First-principles data

With DFT (LDA), we obtain for AlTiC₂ in P4/mmm an electronic DOS in a window of about ±0.2 eV centered on the Fermi energy of 0.514 states/eV per atom and an average electron speed at the Fermi level of 4.305 10⁵ m/s.
With r2SCAN+rVV10, we obtain for SnCoLa₃ in Pm-3m ((111) in-plane biaxial strain of +1.6%, no out-of-plane cell relaxation) an electronic DOS in a window of about ±0.2 eV centered on the Fermi energy of 0.696 states/eV per atom.